Simulation summary

HSE06+D3(BJ) gives an O dangling bond (backed by two Al) with F in place of the O near the interface of amorphous Al2O3 on monolayer MoS2 (2.1 Å into the amorphous Al2O3 from interface 2) (remark: one site in one model; not checked against measurements) a passivation reaction energy (negative if exothermic) exchanging atoms with F2 molecules and O2 molecules (Fermi level at mid-gap of monolayer MoS2) of -3.05 eV.